Task: estimate the GGA-PBEsol result for a neutral Al vacancy defect (VAl) (site 2 of 5) in WMoAl$_{10}$ (space group P312) (36-atom host supercell, chemical potentials taken from the elemental phases).
Answer: formation energy E$_f$ 2.08 eV

Task: estimate the r²SCAN result for a neutral Zn vacancy defect (VZn) in MgZnO$_2$ (space group R$\bar{3}$m) (28-atom host supercell, chemical potentials taken from the elemental phases).
Answer: formation energy E$_f$ 5.46 eV

Task: estimate the SCAN result for neutral Si on the Mo site (SiMo) in MoSi$_2$ (space group Fmmm) (+0.75% biaxial (110) strain, 27-atom supercell, Si-rich conditions) (remark: doubtful: it includes the strain energy of another functional's geometry).
Answer: formation energy E$_f$ 4.14 eV

Task: estimate the PBE+D3(BJ) result for a neutral S vacancy defect (VS) (site 4 of 4) in InGa$_3$S$_4$ (space group P3m1) (32-atom host supercell, chemical potentials taken from the elemental phases).
Answer: formation energy E$_f$ 1.90 eV

Q: What does GGA-PBEsol give for neutral Be on the Hf site (BeHf) in Be$_5$Hf (space group P6/mmm) (beryllium-rich, 54 atoms/cell) (remark: doubtful: it includes the strain energy of another functional's geometry)?
A: The formation energy E$_f$ is 1.41 eV.

Q: What does GGA-PBE give for a neutral vacancy (VAl) (site 2 of 2) in dhcp Al (48-atom host supercell, chemical potentials taken from the elemental phases) (remark: doubtful)?
A: The formation energy E$_f$ is 0.77 eV.

Task: estimate the PW91 result for a neutral In vacancy defect (VIn) in InGa$_2$AlAs$_4$ (space group P$\bar{4}$m2) (64-atom host supercell, chemical potentials taken from the elemental phases) (remark: doubtful: it includes the strain energy of another functional's geometry).
Answer: formation energy E$_f$ 2.33 eV

Task: estimate the MACE-MPA-0 (machine-learned potential) result for a neutral O vacancy defect (VO) (next to 3 In and 1 Zn) in InGaZnO$_4$ (space group R3m) (28-atom host supercell, chemical potentials taken from the elemental phases).
Answer: formation energy E$_f$ 4.59 eV

Task: estimate the r²SCAN result for a neutral Hf vacancy defect (VHf) (site 2 of 2) in Hf$_3$ZrO$_8$ (space group Pmm2) (24-atom host supercell, chemical potentials taken from the elemental phases).
Answer: formation energy E$_f$ 17.09 eV

Q: What does GGA-PBEsol give for a neutral In_Al center (site 2 of 2) in Al2GaInO6 (space group R3) (40-atom cell, chemical potentials of the pure elements)?
A: The formation energy E$_f$ is 4.36 eV.

Task: estimate the GGA-PBE result for a neutral In-on-As antisite in zinc-blende InAs (space group F-43m) (32-atom cell, In-rich) (remark: doubtful).
Answer: formation energy E$_f$ 1.40 eV

Q: What does GGA-PBEsol give for a neutral Nb vacancy in A15 Nb3Ge (space group Pm-3n) (32-atom cell, Ge-rich)?
A: The formation energy E$_f$ is 1.54 eV.